Simulation summary

Task: estimate the r2SCAN result for the manganese iron sulfide MnFe2S4 (Fd-3m).
Answer: net moment 0.71 μB per atom

Q: What does vdW-DF3-opt2 give for the bismuth iridium sulfide Bi3IrS3 (R3)?
A: The volume is 24.5 Å³ per atom.

Task: estimate the r2SCAN result for the manganese vanadium oxide MnV4O5 (C2/m).
Answer: calculated least direct gap 1.57 eV

Q: What does PBE give for intermetallic Sm2Rh7 (R-3m)?
A: The bulk modulus is 165 GPa.

Q: What does PBE give for monoclinic potassamide (P21/m)?
A: The density is 1.63 g/cm³, the energy above competing phases is -81 meV/atom and the cohesive energy is 3.02 eV/atom.
In the lab, it shows a density of 1.64 g/cm³ (298 K).

Q: What does a study of an altermagnet's splitting in HSE06 (with r2SCAN's k-mesh correction) give for the calcium manganese oxide CaMn2O4 (Fddd) (remark: from a coarse k-mesh)?
A: The mean altermagnetic splitting in HSE06 is 0.082 eV.

Q: What does r2SCAN+rVV10 give for the thallium palladium tin sulfide Tl2PdSnS4 (I4/mcm)?
A: The Debye mean of the sound speeds is 1.64 km/s, the highest sound speed in any direction is 4.19 km/s, the lowest sound speed in any direction is 1.25 km/s, the acoustic impedance of a polycrystal is 19.1 MRayl and the least lattice thermal conductivity at 300 K by Cahill's model is 0.38 W/(m K).

Q: What does r2SCAN+U+rVV10 give for Mg2MnMoO6 (R3)?
A: The volume is 10.6 Å³ per atom.

Q: What does r2SCAN give for intermetallic Fe5Al8 (I4/mmm)?
A: The largest atomic moment is 2.78 μB, the magnetisation is 0.60 T, the size of the spin polarisation at Fermi level is 15 % and the lead of parallel spins over the best other order is 29.7 meV per magnetic atom.

Q: What does r2SCAN give for EuGeSi (I41md)?
A: The shear modulus is 38 GPa and the Young's modulus is 94 GPa.

Task: estimate the r2SCAN result for antifluorite dimagnesium germanide (Fm-3m).
Answer: volume 21.5 Å³ per atom

Task: estimate the r2SCAN result for the rubidium thorium uranium oxide Rb2ThUO6 (Fm-3m).
Answer: energy of formation -3.19 eV per atom

Task: estimate the r2SCAN result for intermetallic LiBa2In (Fm-3m).
Answer: volume 39.9 Å³ per atom

Q: What does r2SCAN+U give for SrMnO2 (C2/m)?
A: The volume is 13.8 Å³ per atom.

Q: What does r2SCAN give for Li3TlHg2Te4 (R3m)?
A: The net moment is 0.00 μB per atom.

Q: What does r2SCAN+rVV10 give for BAsO3 (Pbcm)?
A: The volume is 12.3 Å³ per atom.